Simulation summary

α-cristobalite SiO2(101) surface with 4.9 single silanol groups per nm², band of the O-H stretch of hydrogen-bonded OH bonded to Si (one mode per cell) at the reacting site before the step O-HfCl3* + N2H4 → O-HfCl2(NHNH2)* + HCl (earlier: HfCl4 binds at O-H and loses Cl as HCl), 1.6 nm² cell by DFT-PBEsol (remark: not checked against measurements; rough, from few k-points) => I_IR per cell (in-plane, x + y) 790 km/mol
β-Si3N4(0001) with surface densities of 6.0 nm⁻² for NH2 and 6.0 nm⁻² for NH, band of the twist of CH2 bonded to C and Si (mixed with the rock of CH3 bonded to C; one mode per cell) at the reacting site after the step N-H* + Si(nPr)(OMe)3 → N-Si(nPr)(OMe)2* + MeOH, 1.5 nm² cell by rev-vdW-DF2 (remark: not checked against measurements; the product may have lower forms) => IR band intensity per simulation cell (electric field along the surface normal) 11 km/mol